Computed values

compound, symmetry, system, method, remark, result
tetragonal Cs2Ba2AsSb, P4mm, -, SCAN+rVV10, doubtful, direction-averaged hole mass m_h (harmonic mean) 0.927 m_e
orthorhombic AgGaO2, Pna2_1, +1% biaxial strain in the (100) plane, rSCAN, doubtful, direction-averaged hole mass m_h (harmonic mean) 4.974 m_e
rhombohedral Cs3TeO3F3, R3, -, DFT-PBEsol, doubtful, direction-averaged hole mass m_h (harmonic mean) 9.188 m_e
tetragonal ordered Zr0.5Ti0.5O2, P-42_1m, +2% uniaxial strain along [001], r2SCAN+rVV10, -, direction-averaged hole mass m_h (harmonic mean) 2.041 m_e; E_strain 5.277 meV/atom; axial stress under uniaxial loading (tensile positive) 7.402 GPa
rhombohedral RbIBr6, R-3m, -, DFT (LDA), -, direction-averaged hole mass m_h (harmonic mean) 0.160 m_e; median energy of optical excitations 1.234 eV
BiSe2, C2/m, -0.75% biaxial strain in the (001) plane, rev-vdW-DF2, -, direction-averaged hole mass m_h (harmonic mean) 0.219 m_e; E_strain 1.004 meV/atom; average in-plane stress (σ_xx + σ_yy)/2 (tensile > 0) -0.750 GPa
CSe2, P42/mnm, +1.5% shear strain between [110] and [001], rVV10, doubtful, direction-averaged hole mass m_h (harmonic mean) 0.951 m_e
tetragonal ordered Cs0.5Na0.5Br, P4/nmm, +1.5% biaxial strain in the (001) plane, DFT-PBEsol, doubtful, direction-averaged hole mass m_h (harmonic mean) 1.334 m_e